| Formula | System | Functional | Remark | Bond length Cl-F [Å] | Bond length Cl-O (to the surface) [Å] | Height above the adsorbate-free surface's top heavy atom [Å] |
|---|---|---|---|---|---|---|
| hydroxylated monoclinic HfO2(-111), with 2.3 terminal OH and 2.3 bridging OH per nm² | Cl atom (bonded to 2 F, and to O of the surface) of intact adsorbed ClF3, coverage 0.76 per nm² | r2SCAN+rVV10 | partly dissociated, with a bond stretched by over 18%; at best metastable, as a reacted form is lower | 1.76 | 1.85 | 0.7 |